{"formula": "HfCp(NMe2)3 adsorbed on bare GaN(10-10)", "case": "coverage 0.55 per nm², reacted: split into HfC9H17N2 (on Ga and N) and C2H6N (on Ga), 4 Hf-C and 1 Hf-N bonds opened", "xc": "RPBE-D3//r²SCAN+rVV10", "remark": "not checked against measurements; other products may be lower", "energy of reactive adsorption from the gas phase, negative for exothermic adsorption [eV]": -3.42}
{"formula": "HfO2", "sg": "Pca21", "case": "N on O's site, on the O site with 3 Hf neighbours at a mean 2.10 Å, net spin 0 μB at charge +1 and 1 μB at charge 0", "xc": "HISS", "generalized coordinate change ΔQ, charge states +1/0 [amu^½ Å]": 6.20, "largest atomic displacement between the +1 and 0 charge states [Å]": 0.85}
{"formula": "sinoite (disilicon dinitride oxide)", "case": "B(Si)–Al(Si) center, charge +1, spin 3/2, about C1 symmetry, nucleus: B with 1 O at 1.43 Å and 3 N at 1.54 to 1.66 Å, part of the defect, 1.59 Å from the atom with the most spin", "xc": "r²SCAN on HSE06 geometries", "Voronoi atomic spin population ρ [electrons]": -0.028}
{"formula": "clean Re(0001)", "case": "ordered monolayer of the amine C6H7N (R-NH2 → RNH2*, R = phenyl), 3.81 molecules per square nanometre, with 2 in the computational cell", "xc": "rev-vdW-DF2", "remark": "not checked against measurements; not every molecule is bonded to the surface; a ring has leant over, and binds through its carbons", "monolayer formation energy per molecule from the uncoated substrate and the vapor (negative values favorable) [eV]": -1.41, "SAM formation energy per area vs the unfunctionalized surface and gas-phase precursor (favorable when negative) [eV/nm²]": -5.4}
{"formula": "amorphous In-Ga-O with In:Ga = 3:1", "case": "Ga atom (bonded to 4 O; 2.38 Å from the defect) at interstitial H (charge -1; as H on metal; nearest metals In at 1.8 Å, In at 2.3 Å, Ga at 2.4 Å, Ga at 2.6 Å and Ga at 2.9 Å)", "xc": "LAK on r²SCAN geometries", "remark": "such values missed their lab check; a learned potential made the glass; it may ionize in a larger cell; usually not the lowest form at this charge; the sign means little, as η is near 1", "⁷¹Ga QCC (C_Q) [MHz]": -12.0}
{"formula": "hexagonal lanthana", "case": "V(La)–N(O) center, defect charge -3, S = 1/2, O position (6 × La, d_avg = 2.73 Å), ~C1 point symmetry", "xc": "r²SCAN on HSE06 geometries", "net unpaired spin on all lanthanum atoms combined [electrons]": 0.05, "net unpaired spin on all nitrogen atoms combined [electrons]": 0.88, "net unpaired spin on all oxygen atoms combined [electrons]": 0.07}
{"formula": "adsorbed CH3CHOH on Me-amd-precovered (2.5 nm⁻²) Rh(111)", "case": "1.57 nm² cell, Me-amd: N,N'-dimethylacetamidinate", "xc": "rev-vdW-DF2", "remark": "this method missed its lab check on clean surfaces; the clean surface's cell may differ in width", "adsorption energy penalty vs. the clean surface (positive = weaker binding) [eV]": 0.04}
{"formula": "bare Ag(111)", "case": "ordered monolayer of the phosphonic acid C6H6F9O3P (R-PO(OH)2 → RPO3H* + ½ H2, R = 1H,1H,2H,2H-perfluorohexyl)", "xc": "BEEF-vdW on rev-vdW-DF2 geometries", "remark": "this kind of calculation missed its lab check", "grafting density giving the lowest per-molecule energy (of 2.32, 2.78 and 3.47) [molecules/nm²]": 2.78}